First-principles data

TASK predicts that Li3AsO4 [P-43n] has a computed band-gap energy of 6.08 eV.

HSE06+D3 gives C₃F₅AuClN [P2₁/m] a computed band-gap energy of 4.50 eV.

PBEsol+SOC predicts that LaPt2Ge2 [I4/mmm] (on the lattice of UPt2Ge2) has a computed band-gap energy of 0.00 eV. Experiment gives unstrained LaPt2Ge2 (P21/c) a band gap of 0 eV (a metal, no gap).

WC gives CrMn2Co [Fm-3m] (remark: doubtful) a computed band-gap energy of 0.00 eV.

mTASK predicts that FeNi₉Cu₂ [P4/mmm] (+1.2% axial strain in the [001] direction) has a computed band-gap energy of 0.00 eV.

HSE06 hybrid DFT gives Sn₂Cd₂S₃Se [Pmm2] (same cell size and shape as Pb₂Cd₂S₃Se) a computed band-gap energy of 1.15 eV.

WC gives Ag₂CrSe₂F [Pmmn] (nonmagnetic calculation) a computed band-gap energy of 0.00 eV.

HSE06 hybrid DFT predicts that Sc2Ge2S7 [C2/m] has a computed band-gap energy of 1.47 eV.

SCAN0 predicts that InAlS2 [C2/c] (on the lattice of InAlSe2) has a computed band-gap energy of 2.16 eV.

BEEF-vdW gives YZnGa [P6₃/mmc] a computed band-gap energy of 0.00 eV.

DD-RSH-CAM gives post-aragonite calcium carbonate (under 8 GPa) a computed band-gap energy of 8.66 eV.

WC predicts that Bi₂Te₃O₁₀ [C2/c] (under biaxial strain of -2.25% in the (001) plane) has a computed band-gap energy of 2.48 eV.

HSE06 hybrid DFT predicts that Cs₂CuBrCl₆ [I4/mmm] (under +3% shear between [001] and [100]) has a computed band-gap energy of 1.55 eV.

PBEsol+DMFT gives GdCoPbSi2 [Ama2] (remark: 4f levels left out) a computed band-gap energy of 0.00 eV.

DFT-LDA gives Ti₂CSn [P6₃/mmc] (same cell size and shape as Ti₂CGe) a computed band-gap energy of 0.00 eV.

HSE06 hybrid DFT gives PtPd2Ga [P4/mmm] a computed band-gap energy of 0.00 eV.